Computed values

CrCoNi2 (P4/mmm) by PBEsol (remark: doubtful) → C$_{12}$ 157.8 GPa, C$_{13}$ 179.3 GPa, C$_{33}$ 361.8 GPa, C$_{44}$ 181.7 GPa, maximum atom-resolved spin moment 1.754 μ_B, Poisson's ratio ν$_{H}$ in the Hill approximation 0.260
ZrIrCoAl (F$\bar{4}$3m) by r2SCAN → C$_{12}$ 144.5 GPa, C$_{44}$ 102.8 GPa, maximum atom-resolved spin moment 1.320 μ_B, Poisson's ratio ν$_{H}$ in the Hill approximation 0.302, longitudinal wave velocity of the polycrystalline aggregate 5.449 km/s, polycrystalline shear wave velocity 2.899 km/s
CaMgAgEu (F$\bar{4}$3m) by PBEsol (remark: not the ground state) → C$_{12}$ 27.33 GPa, C$_{44}$ 23.20 GPa, maximum atom-resolved spin moment 6.861 μ_B, Poisson's ratio ν$_{H}$ in the Hill approximation 0.300, longitudinal wave velocity of the polycrystalline aggregate 3.253 km/s, polycrystalline shear wave velocity 1.737 km/s
CoNiHg$_{2}$ (P4/mmm) by PBEsol (remark: not the ground state; doubtful: it relaxed to a cell whose proportions differ from the given one's by over 8%) → C$_{12}$ 141.0 GPa, C$_{13}$ 136.6 GPa, C$_{33}$ 148.4 GPa, C$_{44}$ 85.45 GPa, maximum atom-resolved spin moment 1.088 μ_B, Poisson's ratio ν$_{H}$ in the Hill approximation 0.384